First-principles data

PBEsol gives cubic Zn₃O₄ [No. 227] a density of electronic states g(E) within roughly 0.4 eV on either side of the Fermi level of 0.813 states/eV per atom, a G_VRH of 45.69 GPa, a VRH Young's modulus of 125.6 GPa, a c11 of 205.5 GPa, a c12 of 148.4 GPa and a c44 of 62.65 GPa.
PET-OMat-S (machine-learned potential) predicts that rhombohedral Ti₄Pt₃NiGe₄ [No. 160] (remark: without LO-TO splitting) has an ω_max(Γ) of 302 1/cm.